Calculated properties

crystal  symmetry  case  functional  remark  result  experiment
AuCuIn2Te4  I-42m  -  PET-OMAD-S+D3(BJ) (machine-learned potential)  without LO-TO splitting  highest phonon wavenumber at q = 0 (without LO–TO splitting) 191 1/cm  -
MgLu2O4  Cmce  -  r2SCAN  -  average electron effective mass 0.38 m_e  -
Se4I4BrCl3  P1  -  r²SCAN+D3(BJ)  -  average nearest-neighbor distance for bromine atoms 2.941 Å  -
Au2MgSrSi2  P-3m1  with the lattice vectors of SrMgCu2Si2  r2SCAN  -  lowest zone-center optical phonon frequency (negative if imaginary) 67.76 1/cm  -
PtIrScMg  P4mm  -  PET-MAD-S 1.6 (machine-learned potential)  -  lowest zone-center optical phonon frequency (negative if imaginary) 108.4 1/cm  -
SnCa6O8  Fm-3m  -  rigid-ion Morse (force field)  -  longitudinal wave speed c_L in a polycrystal 7.019 km/s; transverse acoustic velocity v_T in polycrystalline form 4.017 km/s; θ_D from the mean sound velocity 546.3 K  -
PdF4  Fdd2  +2.4% (001) biaxial strain  r2SCAN  -  perpendicular strain ε_⊥ along the (001) normal -3.096 %  -
ZnHg3SeTe3  Pm  -  WC  doubtful: it includes the strain energy of another functional's geometry  E_f -0.18 eV/atom  -
KGeH3  P2_1/m  -  r2SCAN  -  E_f -0.18 eV/atom  -
In4LaBa  P6/mmm  -  MACE-MPA-0 (machine-learned potential)  -  bulk modulus B 27 GPa  -
Sr6Sb2AsBr3  C2/m  -  optB88-vdW  -  V/N 35.6 Å^3/atom  -
C2CdN2S2  P2_1/c  -  r2SCAN  doubtful: it includes the strain energy of another functional's geometry  E_f 0.07 eV/atom  C2CdN2S2 (phase not stated): formation enthalpy 12.43 kcal/mol (298 K)
Mo2WS5Te  P3m1  +0.5% (0001) biaxial strain  r²SCAN+D3(BJ)  without LO-TO splitting  highest phonon wavenumber at q = 0 (without LO–TO splitting) 461 1/cm  -
MoZrTi6C4  R3m  -  PBEsol  -  V/N 13.2 Å^3/atom  -
AlGaSc  P-6m2  -  r2SCAN  -  unit cell dimension a 4.355 Å; lattice constant c 3.234 Å; density ρ 4.429 g cm⁻³; average nearest-neighbor distance 2.673 Å  -
Zn2Au2Pd  R-3m  under biaxial strain of -1.5% in the (0001) plane, other dimensions fixed  HLE17  -  density of states within about 0.2 eV of the Fermi energy 0.230 states/eV per atom  -
ZnBaO2  Cmcm  -  HSE06  -  theoretical minimum direct band gap 3.879 eV  -
Al3GaAs2P2  P3m1  -  LAK  doubtful: it includes the strain energy of another functional's geometry  E_f -0.62 eV/atom  -
Ag2CuZr  I4/mmm  -  SevenNet-l3i5 (machine-learned potential)  -  bulk modulus B 116 GPa  -
BiLi2NaI6  R3  under biaxial strain of +3% in the (0001) plane, other dimensions fixed  r2SCAN  -  average nearest-neighbor distance 3.044 Å; minimum first-shell coordination distance d_min of I 2.961 Å; maximum first-shell bond length around iodine 3.356 Å  -
PdRhMg4  P4/mmm  -  PBEsol  without LO-TO splitting  highest phonon wavenumber at q = 0 (without LO–TO splitting) 324 1/cm  -
Pt2SnS2Te4  C2/m  -  rVV10  -  V/N 25.7 Å^3/atom  -
W2InGaO8  Imm2  at 3 GPa  PBEsol  -  lowest zone-center optical phonon frequency (negative if imaginary) 83.82 1/cm  -
Mn4BC  I422  -  HSE06  -  density of states within about 0.4 eV of the Fermi energy 0.639 states/eV per atom; highest zone-center phonon frequency of the computed cell 620.2 1/cm  -
Ca2Nb2O7  C2/m  -  r2SCAN  doubtful  hole effective mass (harmonic mean over directions) 1.913 m_e  -
half-Heusler IrTiAs  -  -  mBEEF  -  V/N 16.7 Å^3/atom  -
Sn2Pb2ZnTe5  Imm2  -  r2SCAN  -  density ρ 7.030 g cm⁻³; average nearest-neighbor distance 3.020 Å; unit cell dimension a 4.415 Å; lattice parameter b 6.383 Å; lattice constant c 22.72 Å; average distance from the Zn site to its 6 nearest neighbors 3.056 Å  -
D03 GaFe3  -  -  WC  -  density of states within about 0.2 eV of the Fermi energy 1.018 states/eV per atom; Fermi-surface average of v_F 2.406 10⁵ m/s; DOS spin polarization near E_F -46.94 %; maximum atom-resolved spin moment 2.435 μ_B  ordered moment 1.5 μB (for Fe, 298 K, site A)
Pb2Bi2STe4  R3m  -  LDA  -  V/N 31.7 Å^3/atom  -
Hf3Se2Te4  P-3m1  -  r²SCAN+D3(BJ)  -  density of states within about 0.2 eV of the Fermi energy 0.213 states/eV per atom; G_H 20.72 GPa; Young's modulus (Voigt–Reuss–Hill average) 49.89 GPa; elastic tensor component C11 87.65 GPa; elastic tensor component C12 14.76 GPa; elastic tensor component C13 9.11 GPa  -
CuPt2Mo  P4/mmm  -  HSE12s  without LO-TO splitting  highest phonon wavenumber at q = 0 (without LO–TO splitting) 246 1/cm  -
TaAu3S4  P-43m  -  HSE06  -  theoretical VBM–CBM gap 1.39 eV  -